{"compound": "Ni21Sb2P6", "space_group": "Fm-3m", "method": "r²SCAN", "nearest neighbours (Ni–P) [Å]": 2.15, "nearest neighbours (Ni–Ni) [Å]": 2.37, "nearest neighbours (Ni–Sb) [Å]": 2.53}
{"compound": "CoNi", "space_group": "C2/m", "method": "r²SCAN", "nearest neighbours (Co–Co) [Å]": 2.44, "nearest neighbours (Ni–Ni) [Å]": 2.44}
{"compound": "monoclinic F6Fr3La", "space_group": "C2/m", "method": "r²SCAN", "nearest neighbours (La–F) [Å]": 2.33, "nearest neighbours (Fr–F) [Å]": 2.99}
{"compound": "orthorhombic Al4In9La11", "space_group": "Cmmm", "method": "r²SCAN", "nearest neighbours (In–Al) [Å]": 2.89, "nearest neighbours (La–La) [Å]": 3.21, "nearest neighbours (La–Al) [Å]": 3.22, "nearest neighbours (La–In) [Å]": 3.42}
{"compound": "tetragonal La2MgP4Pd3", "space_group": "P-4m2", "method": "r²SCAN", "nearest neighbours (Pd–P) [Å]": 2.42, "nearest neighbours (Mg–P) [Å]": 2.59, "nearest neighbours (La–P) [Å]": 3.17}
{"compound": "rhombohedral H6Li2PdPt", "space_group": "R-3", "method": "r²SCAN", "nearest neighbours (Pt–H) [Å]": 1.71, "nearest neighbours (Pd–H) [Å]": 1.80, "nearest neighbours (Li–H) [Å]": 2.37}
{"compound": "IrBr2Cl", "space_group": "C2/m", "method": "r2SCAN+rVV10", "nearest neighbours (Ir–Cl) [Å]": 2.37, "nearest neighbours (Ir–Br) [Å]": 2.48}
{"compound": "tetragonal La2Pd2Sr", "space_group": "P4/mbm", "method": "r²SCAN", "nearest neighbours (Pd–Pd) [Å]": 2.99, "nearest neighbours (La–Pd) [Å]": 3.16, "nearest neighbours (Sr–Pd) [Å]": 3.23}
{"compound": "Ag2PbCdF6", "space_group": "P21/c", "method": "r²SCAN", "nearest neighbours (Cd–F) [Å]": 2.21, "nearest neighbours (Ag–F) [Å]": 2.38, "nearest neighbours (Pb–F) [Å]": 2.41}
{"compound": "triclinic C14H28N2O4", "space_group": "P-1", "method": "r2SCAN+rVV10", "nearest neighbours (H–N) [Å]": 1.03, "nearest neighbours (C–H) [Å]": 1.09, "nearest neighbours (C–O) [Å]": 1.26}
{"compound": "monoclinic BaO12Pd6", "space_group": "C2/m", "method": "r²SCAN", "nearest neighbours (Pd–O) [Å]": 1.98, "nearest neighbours (Ba–O) [Å]": 2.73}
{"compound": "monoclinic Cl4NbOTl", "space_group": "C2", "method": "r2SCAN+rVV10", "nearest neighbours (Nb–O) [Å]": 1.76, "nearest neighbours (Nb–Cl) [Å]": 2.39, "nearest neighbours (Tl–Cl) [Å]": 3.19}
{"compound": "YMgIrPd", "space_group": "F-43m", "method": "r²SCAN", "nearest neighbours (Mg–Ir) [Å]": 2.87, "nearest neighbours (Y–Ir) [Å]": 2.87, "nearest neighbours (Y–Pd) [Å]": 2.87}
{"compound": "tetragonal BiCd2NaO4", "space_group": "I-4m2", "method": "r²SCAN", "nearest neighbours (Cd–O) [Å]": 2.28, "nearest neighbours (Bi–O) [Å]": 2.36, "nearest neighbours (Na–O) [Å]": 2.39}
{"compound": "orthorhombic Cs2Mo3O12Th", "space_group": "Pnnm", "method": "r²SCAN", "nearest neighbours (Mo–O) [Å]": 1.71, "nearest neighbours (Th–O) [Å]": 2.32, "nearest neighbours (Cs–O) [Å]": 2.96}
{"compound": "cubic Laves phase EuPd2", "method": "r²SCAN", "nearest neighbours (Pd–Pd) [Å]": 2.74, "nearest neighbours (Eu–Pd) [Å]": 3.22}